With r2SCAN, we obtain for As_Si on the film side of the a-Ti₀.₆₂(Si,Ge)0.38/Si₀.₅Ge₀.₅ interface (sample 1, site 5, coordination: 8 Ti + 1 Ge) an excess volume introduced by the dopant of 1.26 Å³, a residual energy E_res after removing the dopant of 0.00014 eV and an unrecovered volume change after removing the dopant (magnitude) of 0.090 Å³.